PBEsol gives a neutral S vacancy (site 2 of 2) in 4H-zinc(II) sulfide (S-rich limit, 32-atom supercell) an E_form of 3.74 eV.
PBEsol gives a neutral H interstitial in NbTaO5 (Pm) (28-site supercell, all Δμ = 0 relative to the elemental phases) (remark: doubtful: it includes the strain energy of another functional's geometry) an E_form of 2.31 eV.
PBEsol predicts that a neutral Sn vacancy in Ti2CSn MAX phase (P63/mmc) (under +1.6% of biaxial strain in the (0001) plane (on the ordered crystal's own axes), 32-atom cell, from the pure elements) has an E_form of 2.15 eV.
PBEsol gives the neutral N self-interstitial in GaIn2Sc2N5 (R3m) (30-site supercell, all Δμ = 0 relative to the elemental phases) an E_form of 2.83 eV.